First-principles data

Task: estimate the AM05 result for a neutral Co self-interstitial (Co_{i}) in CoAl5 (I4/mcm, #140) (24 atoms per supercell).
Answer: N(E) within ~0.4 eV of EF 0.364 states/eV per atom

Q: What does GAM give for the (11-20) facet of KLaSSe (R3m, #160) (6.5 Å thick film)?
A: The ionisation energy is 4.12 eV.

Task: estimate the HSE06 result for Ga3N2P (Cmc21, #36).
Answer: computed energy gap 2.90 eV

Task: estimate the LDA result for the (110) surface of La3Cu (P4/mmm) (5.1 Å film).
Answer: N(E) within ~0.2 eV of EF 1.516 states/eV per atom

Q: What does r2SCAN give for substitutional Br on the O site (BrO) in HfSiO4 (I41/amd, #141) (sublattice concentration 1/24)?
A: The total spin moment per cell is 1 μB and the largest atomic spin magnetic moment is 0.241 μB.

Task: estimate the PET-OMat-S (machine-learned potential) result for CsRbNa4Ag6P4 (P2/m, #10).
Answer: cell volume per atom 25.1 Å3/atom

Task: estimate the AM05 result for CsRbTe3 (Cmc21, #36) (remark: doubtful: it includes the strain energy of another functional's geometry).
Answer: E_f -0.82 eV per atom

Q: What does r2SCAN give for ZrNbGa (I4/mmm, #139)?
A: The cell parameter a is 3.857 angstrom and the unit-cell parameter c is 15.23 angstrom.

Task: estimate the HSE06 result for the (11-20) facet of SrMgPdAg (R3m, #160) (4.6 Å thick film).
Answer: N(E) within ~0.2 eV of EF 0.341 states/eV per atom

Q: What does HSE06@PBE give for substitutional Se on the Te site (SeTe) (6-fold site) in a sheet of As4S3Te3 (sublattice concentration 1/6)?
A: The computed max. energy gap near EF is 1.426 eV and the computed energy of the lowest unoccupied state relative to the highest occupied state is 1.426 eV.

Q: What does vdW-DF3-opt2 give for the (110) facet of Ti2CoCu (Fm-3m, #225) (8.4 Å thick film)?
A: The N(E) within ~0.2 eV of EF is 1.028 states/eV per atom.

Task: estimate the r²SCAN+rVV10+SOC result for the (10-10) facet of Ta10Ge7 (P-31m, #162) (13.4 Å thick film).
Answer: N(E) within ~0.2 eV of EF 0.513 states/eV per atom

Q: What does PBEsol give for the (11-20) surface of WMo2AlN4 (P3m1) (5.9 Å film)?
A: The E_vac − E_CBM is 3.91 eV.

Task: estimate the HSE06 result for BaZrWN4 (P21/m, #11).
Answer: computed smallest direct gap 2.878 eV

Task: estimate the optB88-vdW result for Fe5CoPt4 (Pmmm, #47).
Answer: total magnetic moment per atom 1.69 μB/atom

Q: What does HISS give for La3In5 (Cmcm, #63)?
A: The bulk modulus is 56 GPa.

Q: What does AM05 give for the (110) facet of K2NaCrH6 (Fm-3m, #225) (11.4 Å thick film)?
A: The largest atomic spin magnetic moment is 2.673 μB.

Task: estimate the optB86b-vdW result for Cr23C6 (Fm-3m, #225).
Answer: N(E) within ~0.4 eV of EF 0.867 states/eV per atom

Task: estimate the AM05 result for the (100) facet of LaAuZn2Ge (I4mm, #107) (6.3 Å thick film).
Answer: N(E) within ~0.2 eV of EF 0.520 states/eV per atom

Task: estimate the HSE06 result for Ba2GeNAs (P21/m, #11).
Answer: computed max. energy gap near EF 0.428 eV and computed energy of the lowest unoccupied state relative to the highest occupied state 0.428 eV

Q: What does PBEsol give for a slab cut parallel to the (10-10) plane of RbVBr3 (approximately 13 Å thick, with K on the outermost Rb sites)?
A: The E_vac − E_CBM is 2.59 eV.

Task: estimate the HSE06 result for NiAs-type ScTe (P63/mmc).
Answer: N(E) within ~0.2 eV of EF 0.491 states/eV per atom and average Fermi velocity 4.786 10⁵ m/s

Q: What does optB88-vdW give for Hf3Zr2S9Se (P3m1, #156)?
A: The computed max. energy gap near EF is 0.482 eV and the computed energy of the lowest unoccupied state relative to the highest occupied state is 0.482 eV.

Q: What does rVV10 give for an atomically thin sheet of InSbSe (Pm, #6) (2-layer stack)?
A: The effective mass of electrons is 0.28 m_0.